When a La<sub>Ce</sub> center in cubic CeO<sub>2</sub> (site fraction 1/8) is calculated with DFT (PBE), the a is 5.497 Å, the average bond length at the dopant site (8 nearest neighbors) is 2.468 Å and the lattice volume change on a per-atom basis is 1.849 %.